DFT results

As2Ca3MgN6 (#1) / PBEsol+D3(BJ) (remark: doubtful: it includes the strain energy of another functional's geometry) / energy relative to the composition-weighted average of Mg2AsN3 and Ca2AsN3 in their Cmc21 forms: 17.09 meV/atom